Calculations on TiI4 on 1 ML fcc-site H preadsorbed on Ru(0001) (0.99 intact molecules per nm²) with rev-vdW-DF2 (remark: not checked against measurements) yield an adsorption energy (negative if bound) of -0.60 eV.

With RPA+rSE@PBEsol//r²SCAN+rVV10, we obtain for acetylacetone (enol) adsorbed on bare monoclinic ZrO2(-111) (coverage 0.75 per nm², intact) (remark: not checked against measurements; at best metastable, as a reacted form is lower in r2SCAN+rVV10) an adsorption energy (negative if bound) of -1.79 eV.